Calculated properties

1. Sr4Cr3O10 (I4/mmm): r2SCAN+U shear modulus 71.8 GPa, Young's modulus 187 GPa, Poisson ratio 0.30, density 5.46 g/cm³, hydrostatic bulk modulus 158 GPa, universal anisotropy index 1.4